Calculated properties

CuGaSSe (Ama2); PET-OMAD-S (machine-learned potential); Hill-averaged shear modulus GH: 28.33 GPa; E_Hill: 75.08 GPa; maximum phonon frequency at Γ (simulation cell): 331.2 cm-1; energy per atom referenced to the I212121 atomic arrangement: 37.61 meV per atom; Voigt-Reuss-Hill Poisson ratio ν_VRH: 0.325; vL (polycrystal): 4.627 km s⁻¹
ordered Hf0.4Zr0.6C (R-3m); MACE-MPA-0 (machine-learned potential); Hill-averaged shear modulus GH: 192.5 GPa; E_Hill: 468.9 GPa; elastic constant C11: 531.2 GPa; elastic constant C12: 147.9 GPa; elastic constant C13: 150.9 GPa; elastic constant C33: 529.3 GPa
WO3 (P4/nmm); DFT (PBEsol); Hill-averaged shear modulus GH: 99.99 GPa; E_Hill: 254.6 GPa; elastic constant C11: 351.4 GPa; elastic constant C12: 207.4 GPa; elastic constant C13: 100.1 GPa
NaMgF3 (Pm-3m); DFT (PBEsol); Hill-averaged shear modulus GH: 44.71 GPa; E_Hill: 111.8 GPa; elastic constant C11: 154.1 GPa; elastic constant C12: 35.10 GPa; elastic constant C44: 36.88 GPa [measured: NaMgF3 (perovskite, Pnma): shear modulus 46.7 GPa (298 K, Voigt-Reuss-Hill average)]